[DFT (r2SCAN)] YScV2Si4S4 (I4mm), +2.4% biaxial strain in the (001) plane, other dimensions held: ⟨d_NN⟩ = 2.599 angstrom, distance from silicon to the closest atom in its first coordination shell = 2.508 angstrom, maximum distance from Si to its first-shell neighbors = 2.648 angstrom
[DFT (PBE)] In3V3N8 (Pm), +3.6% (001) biaxial strain, out-of-plane dimension fixed: ⟨d_NN⟩ = 1.909 angstrom, distance from nitrogen to the closest atom in its first coordination shell = 1.728 angstrom, maximum distance from N to its first-shell neighbors = 2.377 angstrom